DFT results

[DFT-PBE] B2 FeRh in Pm-3m, -1.5% biaxial strain in the (001) plane: electronic density of states near the Fermi level (within about 0.2 eV) = 0.958 states/eV per atom, average Fermi velocity = 3.125 10⁵ m/s, spin polarisation near the Fermi level = -77.94 %, maximum site-projected spin moment = 3.111 μ_B [measured: unstrained FeRh (CsCl type, Pm-3m): ordered moment 3.2 μB (for Fe, ferromagnetic phase, above transition, neutron diffraction)]
[DFT-PBEsol] tetragonal terbium cobalt silver boride (TbCoAgB2) in I-4m2: electronic density of states near the Fermi level (within about 0.2 eV) = 1.498 states/eV per atom, spin polarisation near the Fermi level = -50.10 %, maximum site-projected spin moment = 5.892 μ_B
[DFT (LDA)] Zr2Ir in I4/mcm, +1% biaxial strain in the (001) plane, other dimensions held: electronic density of states near the Fermi level (within about 0.2 eV) = 1.121 states/eV per atom, energy relative to the unstrained structure = 4.572 meV/atom, average of the two in-plane principal stresses (tension taken as positive) = 3.732 GPa
[rev-vdW-DF2] ZnFeO2 in P4/mmm: electronic density of states near the Fermi level (within about 0.2 eV) = 0.515 states/eV per atom, average Fermi velocity = 3.653 10⁵ m/s, spin polarisation near the Fermi level = -59.12 %, maximum site-projected spin moment = 2.676 μ_B
[DFT (LDA)] orthorhombic GaB3N3As in Pmm2: electronic density of states near the Fermi level (within about 0.2 eV) = 0.157 states/eV per atom
[PBE+rVV10L] orthorhombic Ni-Al compound NiAl7 in Cmmm, uniaxially strained by -2% along [100]: electronic density of states near the Fermi level (within about 0.2 eV) = 0.389 states/eV per atom
[DFT (r2SCAN)] KOsCa2O6 in Fm-3m: electronic density of states near the Fermi level (within about 0.2 eV) = 0.352 states/eV per atom, spin polarisation near the Fermi level = 91.02 %, maximum site-projected spin moment = 0.435 μ_B
[DFT (r2SCAN)] orthorhombic W-Mo compound W2Mo in Fmmm: electronic density of states near the Fermi level (within about 0.2 eV) = 0.459 states/eV per atom, average Fermi velocity = 7.774 10⁵ m/s